First-principles data

When Hf4Pt2NiPdGe4 (Cm, No. 8) is calculated with PET-OMat-S (machine-learned potential), the bulk modulus K is 140 GPa.